First-principles data

PBEsol predicts that Sc$_{3}$HfZr$_{2}$Ru$_{3}$Ir$_{3}$ (space group Imm2) has a theoretical band gap of 0.00 eV.
r2SCAN predicts that a (11-20)-oriented surface of SrCu$_{2}$Sn (space group R-3m) (6.7 Å thick film) has a theoretical band gap of 0.00 eV.
HSE06 gives the (100) surface of Ta2AuAl (space group I4/mmm) (7.8 Å film) a theoretical band gap of 0.00 eV.
EV93 gives a (11-20)-oriented surface of Y$_{2}$SnC (space group P6$_{3}$/mmc) (3.6 Å thick film) a theoretical band gap of 0.00 eV.
r²SCAN+SOC predicts that a (100)-oriented surface of V$_{6}$Mo (space group C2/m) (8.9 Å thick film) has a theoretical band gap of 0.00 eV.
r²SCAN+SOC gives Ba$_{2}$Rh (space group P-3m1) a theoretical band gap of 0.00 eV.
HSE06 predicts that a (110)-oriented surface of Ni$_{2}$CuSb (space group Fm-3m) (8.3 Å thick film) has a theoretical band gap of 0.00 eV.
r2SCAN gives a (100)-oriented surface of UCoAs$_{2}$ (space group P4/nmm) (7.8 Å thick film) a theoretical band gap of 0.00 eV.
vdW-DF2 predicts that a (11-20)-oriented surface of PbSnTe$_{2}$ (space group R3m) (6.6 Å thick film) has a theoretical band gap of 0.57 eV.
PBEsol predicts that a (110) film of YScAuAg (about 10 Å thick, with Cu for the outermost Ag) has a theoretical band gap of 0.00 eV.
HISS predicts that a sheet of FeWO4Cl (space group P4/nmm) (1 layer) (remark: not the ground state) has a theoretical band gap of 4.11 eV.
HSE06 gives Ba$_{2}$CaB$_{2}$Se$_{2}$S$_{4}$ (space group P-1) a theoretical band gap of 2.88 eV.